evGW0@r²SCAN gives PdTeO3 (P2_1/m) (-1% biaxial strain in the (001) plane) a calculated E_g of 1.81 eV. hybrid DFT (HSE06) predicts that In2ScBa (P4/mmm) (on the lattice of BaYIn2) has a calculated E_g of 0.00 eV. r²SCAN0 gives Ir4P4Te3S (R3) a calculated E_g of 2.52 eV. SOGGA predicts that MgCaH2N2 (Pnnm) has a calculated E_g of 2.47 eV. hybrid DFT (HSE06) predicts that CsC2O2 (C2/m) (+2.4% uniaxial strain along [010], other dimensions held) has a calculated E_g of 4.25 eV. GLLB-SC predicts that HfMg2O4 (Fd-3m) (at 12 GPa) has a calculated E_g of 8.26 eV. r²SCAN0 gives YLaAg2Se4 (P2/m) (on the lattice of Na2LaYSe4) a calculated E_g of 3.45 eV. DFT (r2SCAN) predicts that ordered Ga0.5Al0.5As (Pmc2_1) has a calculated E_g of 1.41 eV.